Compound; Theory; Remark; Result
rhombohedral yttrium oxyfluoride (0001) deposited on cubic lead selenide (111); r2SCAN+rVV10; -; "work of separation 0.193 J/m2; minimum interfacial distance 2.86 Å; interface dipole potential step ΔV -0.103 eV"
cubic niobium-tin(111) deposited on face-centered cubic gold(111); r2SCAN+rVV10; -; "work of separation 3.20 J/m2; minimum interfacial distance 2.73 Å; contact potential difference V_CPD -1.49 eV"
β-Zr2N2S(0001) on top of antifluorite beryllium carbide (111); r2SCAN+rVV10 with HSE06 band edges; -; "ΔE_v (film relative to the substrate) -1.13 eV; ΔE_c (film relative to the substrate) -1.61 eV"
zirconium trisulfide/tungsten diselenide vdW heterojunction; r2SCAN+rVV10 with HSE06 band edges; this method failed a lab check: barrier for holes; ΔE_v (bottom layer relative to the top layer) 1.36 eV